formula; symmetry; case; method; formation energy [eV]
CrTa8; I4/mmm; neutral vacancy on the tantalum sublattice (VTa) (14-fold site), tantalum-rich, 27 atoms/cell; GGA-PBEsol; 3.8